DFT results

According to r2SCAN+rVV10, Cl/Ru(0001) with 4.0 Cl atoms nm⁻² adsorbed on the originally clean surface (0.76 nm^2 surface supercell) (remark: from a provisional projection) has an ICOHP averaged over the bonds from added Cl in a face-centred cubic (fcc) hollow to its 3 Ru neighbours of -1.81 eV and a Cl–Ru bond order ⟨ICOBI⟩ for added Cl with 3-fold Ru coordination in an fcc hollow of 0.26.